DFT results

r²SCAN+U predicts that CaPbCu2F8 (space group P4/mcc, no. 124) has a mass per unit volume of 5.37 g cm⁻³ and a formation energy with respect to competing phases of 9 meV per atom.